Simulation summary

Q: What does RPBE//r2SCAN+rVV10 give for the removal of one surface atom as Al(g) on N/Al(110) with 2.2 N atoms nm⁻² adsorbed on the originally clean surface (lateral cell area of 0.90 nm²) (remark: not checked against measurements; a rebuilt layer, which a real surface needn't reach; an upper bound)?
A: The E_rem, lowest value among the sites found, any ligands sourced from the surface is 3.32 eV.

Task: estimate the rev-vdW-DF2//r2SCAN+rVV10 result for the removal of one surface atom as SiH4(g) on monolayer H-terminated Si(110) (one H per top Si atom) after uptake of a further 3.2 H atoms per nm² (lateral cell area of 1.25 nm²) (remark: not checked against measurements; a rebuilt layer, which a real surface needn't reach; an upper bound).
Answer: E_rem, lowest value among the sites found, any ligands sourced from the surface 1.74 eV